Simulation summary

| compound | space group | theory | result |
|---|---|---|---|
| SmAs2O4Br | P4/mmm | DFT (PBEsol) | DOS near EF (about ±0.2 eV) 0.646 states/eV per atom; spin polarization near EF 98.24 %; highest spin moment of any atom 4.934 Bohr magnetons |
| Hf3MoZr2C2N4 | Amm2 | DFT (PBEsol) | DOS near EF (about ±0.4 eV) 0.374 states/eV per atom; modulus of rigidity (Hill average) 167.2 GPa; E_VRH 416.3 GPa; highest Γ-point phonon frequency of the simulation cell 636.4 cm-1; highest spin moment of any atom 0.283 Bohr magnetons; ν_VRH 0.244 |